[r²SCAN] AlCo₅IrMo [Amm2], -1% biaxial strain in the (100) plane (remark: doubtful: the average over energy may be far from the value at the Fermi level itself, and can even change the other way): DOS near E_F (about ±0.2 eV) = 1.087 states/eV per atom
[GW (G0W0 from HSE06)] scheelite-type strontium tungsten oxide, +4.5% shear strain between [001] and [100]: calculated band gap E_g = 7.11 eV